Calculated properties

According to HSE06, an O vacancy near the interface of amorphous SiO2 on amorphous InGaZnO4 (model 2) (1.2 Å into the amorphous InGaZnO4 from interface 1) (remark: one site in one model; one charge is only metastable; the defect moves or rebonds away from this site; a lower state of another sort isn't counted; an unsure charge correction; a lower structure may be missing; this method missed its lab check) has a transition level above valence band of amorphous InGaZnO4 (+2/+1) of 4.56 eV.